Computed values

Compound, Symmetry, Case, Theory, Result
Ir4NiSi2, No. 166, +3% biaxial strain in the (0001) plane, DFT (PBEsol), mean density of states in a window of roughly ±0.2 eV centred on EF 0.635 states/eV per atom; E_strained − E_unstrained 36.07 meV/atom; average in-plane stress (tensile positive) 13.68 GPa
Hf2CrN3, No. 71, -0.75% biaxial strain in the (001) plane, OFR2, mean density of states in a window of roughly ±0.2 eV centred on EF 0.267 states/eV per atom; spin polarization near the Fermi level -21.35 %; largest single-site spin moment (m_max) 2.631 μB
Ge2Si3C3, No. 156, -, DFT-LDA, mean density of states in a window of roughly ±0.2 eV centred on EF 0.237 states/eV per atom
MnRuP4, No. 10, -, DFT (PBEsol), mean density of states in a window of roughly ±0.2 eV centred on EF 0.426 states/eV per atom; spin polarization near the Fermi level -64.54 %; largest single-site spin moment (m_max) 0.917 μB